* Si(100)-(2×1) with Br-saturated dimers (1 Br on each dimer Si), one impact of a neutral 75 eV Ar atom, incident along the surface normal, aim point 0.1 Å from the topmost Si, trajectory 0.77 Å from Br (2.1 Å above the top) and 0.10 Å from a top Si, T = 0 K, at peak force on the projectile: PBEsol on r²SCAN geometries (remark: not checked against measurements; one trajectory, not a mean) potential energy relative to the slab at rest and the projectile at infinity 33.80 eV
* the first intermediate in the aqueous cleavage of the Si-N bond of SiF3-NHSiH3 (a cluster model of silicon nitride) by acid hydrolysis with H3O⁺, 1 further explicit water, etchant at 1 mol/L, associative path; at this point: adduct: B3LYP-D4/C-PCM Si-N bond distance (bond to the leaving group) 1.906 Å, Si-O bond length (entering group) 1.792 Å, angle between the newly bound group and the leaving group at the reaction center 176 deg
* zinc-blende GaAs, Ta(i) defect, 300 K, defect conc. 1E20/cm3, q = +2, 3 unpaired e⁻, relaxation-time approx., excl. free-carrier scattering: r²SCAN + T-matrix and Boltzmann transport (remark: this method missed its lab check on dopants that give free carriers; the defect's scattering is probably a little low; leaves out scattering by the defect's spin or reorientation) frequency below which phonons contribute 50% of κ_L 1.4 THz, phonon MFP at 50% thermal conductivity accumulation 150 nm
* In adatom on a free-standing 1H-MoS2 monolayer with a single top-side S vacancy, biaxially stretched by 6%, adsorption from the upper side, 80 sheet atoms per supercell: HSE06+rVV10 on r²SCAN+rVV10 geometries highest occupied level relative to vacuum on the atom side -5.89 eV, lowest unoccupied eigenvalue aligned to the electrostatic vacuum potential on the atom's side -5.00 eV
* polar orthorhombic (Pca21) ZrO2 with In on 6.25% of the cation sites and compensating vacancies on 1.56% of the O sites, (111) film at -2% biaxial strain, one quasi-random Zr30In2O63 cell, lowest unconstrained path found for polarization reversal in 32 formula units: HSE06 on r²SCAN+rVV10 geometries calculated energy gap (at the transition state) 4.99 eV
* zircon (ZrSiO4), V(Si) defect, charge 0, spin 1, about C1 symmetry, nucleus: O with 1 Si at 1.63 Å and 2 Zr at 2.16 to 2.24 Å, 3.32 Å from the atom with the most spin: DD-PBE0 on HSE06 geometries (remark: a lower, rearranged state exists; the state is in doubt) ¹⁷O A_iso -1.51 MHz, ¹⁷O anisotropic hfi parameter (A∥ − a)/2 -1.32 MHz, eQV_zz/h at the ¹⁷O nucleus -2.59 MHz, spin-up minus spin-down electron count in the atom's Voronoi cell 0.012 electrons
* SnS-structured monolayer SnGeSSe with Ge and S uppermost and Sn and Se lowermost, relaxed from a polar start: r2SCAN (remark: not checked against measurements) armchair lattice constant 4.821 Å, length of the zigzag lattice vector 3.796 Å, thickness d (outermost atomic plane to outermost atomic plane) 2.79 Å, polar shift of the metal sublattice along the armchair direction 0.674 Å, in-plane electric polarisation (P_2D) 475 pC/m, electrostatic potential difference (top vacuum minus bottom vacuum) -0.396 V
* a-Al2O3/β-Ga2O3(-201), O vacancy (charge +2; 6.0 Å into the β-Ga2O3 from the interface; nearest its centre are Ga at 2.2 Å, Ga at 2.3 Å and Ga at 2.3 Å) in a stack: PBEsol on HSE06 geometries (remark: atoms' shifts narrowly missed their lab check; one small model of the interface; the glass has partly ordered) defect-induced ΔE_B(O 1s) (initial state, averaged over 2 atoms 3.0 Å from the defect center) 0.56 eV, defect-induced initial-state Ga 2p core-level shift for one atom 3.1 Å from the defect center 0.31 eV, defect-induced initial-state O 1s core-level shift for one atom 3.2 Å from the defect center 0.37 eV, defect-induced initial-state Ga 2p core-level shift for one atom 3.4 Å from the defect center 0.47 eV
* In2O3(111) (bixbyite, clean surface), Si atom (in Cl3Si; bonded to 3 Cl, and to O of the surface) of reacted SiCl4 (split into Cl3Si (on O) and Cl (on In)), coverage = 0.56/nm2: r²SCAN ΔSCF on r²SCAN+rVV10 geometries (remark: its lab check passed, but had no case like this; other products may be lower) Si 2p3/2 BE (vs. E_vac of the adsorbate-free surface, one-point calibration to experiment) 108.83 eV
* wurtzite GaN, B(Ga)-Li(Ga), in the q = -2 charge state: r2SCAN 3-atom average of the Ga net atomic charge (Bader) at 3.5 Å from the defect center 1.60 e, 2-atom average of the Ga net atomic charge (Bader) at 4.1 Å from the defect center 1.60 e, 2-atom average of the Ga net atomic charge (Bader) at 4.2 Å from the defect center 1.61 e
* adsorbed HCN on Al-terminated NiAl(100): rev-vdW-DF2 (remark: this method missed its lab check on binding energies) free energy of adsorption with harmonic vibrational contributions at 200 °C and 10 Pa -1.19 eV, free energy of adsorption with harmonic vibrational contributions at 300 °C and 10 Pa -0.93 eV, free energy of adsorption with harmonic vibrational contributions at 400 °C and 10 Pa -0.67 eV
* clean monoclinic HfO2(-111), reaction SiMe3Cl → SiMe3* + Cl* (dissociative adsorption), lateral cell area of 1.31 nm²: RPBE//r²SCAN+rVV10 (remark: r2SCAN+rVV10 missed its lab check on barriers; a lower path may exist; the product has a lower form) ΔE‡_rev 1.67 eV
* Y2O3(111) (bixbyite, clean surface), F atom (bonded to 3 Y of the surface) of reacted MoF6 (split into F5Mo (on O and Y) and F (on Y)), coverage = 0.52/nm2: HSE06 ΔSCF on r²SCAN+rVV10 geometries (remark: not checked against measurements; other products may be lower) F 1s binding energy shift relative to F bonded to Mo in gas-phase MoF6 -4.60 eV
* wurtzite AlN, Hf(Al)-Hf(Al), charge +1, spin 1/2, about Cs symmetry, nucleus: N with 3 Al at 1.88 to 1.89 Å and 1 Hf at 2.08 Å, 2.08 Å from the atom with the most spin, mean of 2 alike: HSE06 isotropic part of the nitrogen-14 hyperfine tensor 7.68 MHz, axial part b of the ¹⁴N hyperfine interaction (A∥ = a_iso + 2b) 1.46 MHz, ¹⁴N NQCC -0.94 MHz, EFG asymmetry parameter η 0.04, spin-up minus spin-down electron count in the atom's Voronoi cell 0.030 electrons, site-projected net spin of s character (PAW sphere) 0.003 electrons
* aqueous-phase oxidation of SiH(GeH3)(OH)-GeH3 (a cluster representing SiGe) at the Si-Ge bond by the ClO⁻ ion, 3 additional explicit waters, etchant concentration 1 mol L⁻¹, via a stepwise oxidation mechanism, not the lowest route located: ωB97M-V/C-PCM//B3LYP-D4 (remark: this method missed its lab check; only the oxidant's O transfer was searched, and its Cl transfer may be much faster; ωB97M-V's barriers for Ge and SiGe are far above those from measured etch rates) free energy of activation ΔG_act (25 °C, max. rise from reactants or any prior minimum) 35.1 kJ mol⁻¹
* reaction Ru(acac)2(CO)2* + H* → Ru(acac)(CO)2* + Hacac* on Ru(0001) precovered with 7.5 H per nm², 1.59 nm² cell, Hacac: acetylacetone (enol), acac: acetylacetonate: r²SCAN+rVV10//rev-vdW-DF2 (remark: the same calculation in rev-vdW-DF2 missed its lab check on clean surfaces' barriers; only an estimate, as no saddle converged) energy barrier measured from the isolated adsorbed reactants 1.63 eV
* reaction Al(iPr-amd)(C2H5)* → Al(iPr-amd)* + C2H5* on Al/Cu-terminated η2-CuAl(001) (axes b < c < a), iPr-amd: N,N'-diisopropylacetamidinate: optB88-vdW//rev-vdW-DF2 (remark: the same calculation in rev-vdW-DF2 missed its lab check) forward barrier E_a,fwd, referenced to the adsorbed reactant 1.15 eV
* zinc-blende InP [F-43m], C(P)-O(P), Cs-symmetric defect, net charge 0: HSE06 at r²SCAN's lattice (remark: the structure may be metastable in r2SCAN) average C–In bond length (3 bonds of the defect C, 64-site supercell, single k-point) 2.211 Å, average O–In bond length (3 bonds of the defect O, 64-site supercell, single k-point) 2.207 Å
* Ge(100)-2×1 saturated with one SH and one H per dimer (SH groups aligned on one side of the row), band of the Ge-S stretch of SH bonded to Ge (4 modes per cell), A_cell = 1.3 nm²: PBEsol intensity-weighted centroid of the harmonic frequencies 375 1/cm
* a-Si2N2O (1.7 NH2 nm⁻², 3.4 OH nm⁻², 3.4 NH nm⁻²), etch step (*NH)(*O)Si(OH)2 + H2O(g) → (*NH)Si(OH)3 + *OH (H2O breaking the Si-O back bond; once the site has reacted with 1 H2O), Si center with bond distances of 1.62, 1.63 and 1.66 Å to O and 1.71 Å to N before reaction, 1.66 Å bond cleaved, 1.18 nm² simulation cell: r²SCAN+rVV10 (remark: its edge-sharing tetrahedra may be unusually reactive; one patch of a glass that a learned potential made; one site of one small amorphous model; the surface is metastable, as it has a lower form) calculated gap between the highest occupied and lowest unoccupied levels of the thin slab with adsorbed products, including surface states 4.38 eV
* α-phase Al2O3(0001) surface after hydroxylation, with an areal density of bridging OH of 15.3 nm⁻², reaction O-H* + Ir(acac)3 → O-Ir(acac)2* + Hacac (first ligand exchange), lateral cell area of 1.37 nm²: rev-vdW-DF2//r²SCAN+rVV10 (remark: not checked against measurements; a structure isn't fully relaxed) reaction energy at the most stable site found, from separated reactants to separated products 0.48 eV
* cubic BAs [F-43m], As(B) defect, spin state with total moment 0 μB for defect charge +2 and 1 μB for defect charge +1: DD-r²SCAN generalised configuration coordinate offset ΔQ between the +2 and +1 charge states 0.79 amu^½ Å, largest atomic displacement between the +2 and +1 charge states 0.04 Å
* RuSi [Pm-3m], Os on Si's site: r2SCAN (remark: not checked against measurements; may not be converged with the cell's size) defect formation energy of dissolved Os, chemical potentials fixed by bulk Os and bulk Si 3.95 eV
* S vacancy in the near-interface region of amorphous Al2O3 on a single MoS2 layer, 1.5 Å into the monolayer MoS2 from interface 2, total charge +1, reaction: H in the S vacancy → the vacancy + H on a nearby anion: HISS + transition-state theory with a kT/h prefactor (remark: one path at one site in one model; not checked against measurements) log10 of the forward rate constant (s⁻¹) from the ZPE-corrected barrier at 125 °C -8.4, log10 of the forward rate constant (s⁻¹) from the ZPE-corrected barrier at 400 °C 0.5, log10 k_−1 (k_−1 in s⁻¹, reverse step, ZPE-corrected) at 125 °C -25.8, log10 k_−1 (k_−1 in s⁻¹, reverse step, ZPE-corrected) at 400 °C -9.7
* W-substitutional As in freestanding ML 2H-WSe2: r²SCAN+rVV10 + spin-orbit coupling (remark: such values missed their lab check) ε(+/0) − E_v -0.16 eV, E_c − ε(+/0) 1.57 eV, (+1/0) charge transition level relative to the vacuum level -5.25 eV, ε(0/-) − E_v 0.72 eV, E_c − ε(0/-) 0.70 eV, (0/-1) charge transition level relative to the vacuum level -4.37 eV
* Mg3CdTe4 [P-43m], Ru on Cd's site, an ordered alloy: r²SCAN+rVV10 (remark: the spin is unsure) number of unpaired electrons in the +2 charge state 0.0, number of unpaired electrons in the +1 charge state 1, number of unpaired electrons in the 0 charge state 4, number of unpaired electrons in the -1 charge state 3, on-site magnetic moment of Ru in the +1 charge state, integrated over the PAW sphere 0.71 μ_B, on-site magnetic moment of Ru in the 0 charge state, integrated over the PAW sphere 2.85 μ_B
* bare, unpassivated (110) In0.5Ga0.5As, O atom (bonded to H and C, and to Ga of the surface) of intact adsorbed MeOH, coverage = 0.69/nm2: r²SCAN on r²SCAN+rVV10 geometries (remark: the alloy is an ordered stand-in) Q_Bader of O (ground state) -1.22 e, Q_Bader of O (final state, incl. core-hole charge) -0.79 e, Bader electrons gained by the adsorbate upon core-hole creation (overestimates the charge transfer) 0.30
* monoclinic ZrO2 [P21/c], Cl(O)-V(O), charge 0, spin 1/2, on the O site with 3 Zr at a mean 2.09 Å and the O site with 3 Zr at a mean 2.09 Å, about C1 symmetry, nucleus: Cl with 4 Zr at 2.42 to 3.11 Å and 2 O at 2.69 to 2.71 Å, part of the defect, 2.42 Å from the atom with the most spin: PBEsol on HSE06 geometries ³⁵Cl NQCC 11.2 MHz, spin-up minus spin-down electron count in the atom's Voronoi cell 0.033 electrons
* reactant complex of the gas-phase ligand exchange Cu(P(CH3)3)Cp + Al(CH3)3 → Cu(P(CH3)3)(CH3) + Al(CH3)2Cp, singlet state: r²SCAN-D4//ωB97X-D3(BJ) (remark: not checked against measurements) relative enthalpy at 298 K (vs. separated reactants) -39.5 kJ mol⁻¹
* Hf(HN(CH3)2)(N(CH3)2)(NH2) adsorbed on Hf/N-terminated HfN(100): r²SCAN+rVV10//rev-vdW-DF2 (remark: the same calculation in rev-vdW-DF2 missed its lab check) reaction energy to form it from solid hafnium and gaseous CH4, NH3 and H2 0.19 eV
* bare Cu(100), Cl atom (in Cl3Si; bonded to Si, and to Cu of the surface; one of 2 alike) of reacted SiCl4 (split into Cl3Si (on Cu) and Cl (on Cu)), coverage 0.99 per nm²: RPBE ΔSCF on r²SCAN+rVV10 geometries (remark: its lab check passed, but had no case like this; other products may be lower) BE(Cl 2p3/2) relative to the Fermi edge with single-line experimental calibration 199.22 eV
* amorphous indium gallium oxide with an atomic In:Ga ratio of 1:1, Ga atom (neighbours O at 1.81, 1.84, 1.88 and 1.89 Å; nearest metal Ga at 3.18 Å; 2.4 Å from the defect) at interstitial H (charge +1; as a hydroxyl; nearest metals Ga at 2.4 Å, Ga at 2.7 Å, In at 2.8 Å, In at 2.8 Å and In at 2.8 Å): r²SCAN ΔSCF (remark: not checked against measurements; a learned potential made the glass; without the cell's charged background, about 0.2 eV higher per unit of positive charge) Ga 2p core-level binding energy shift relative to the Ga average in the defect-free film 0.45 eV